Computed values

Q: What does LDA give for Al6N3AsP2 [P31m]?
A: The energy of formation is -0.80 eV/atom.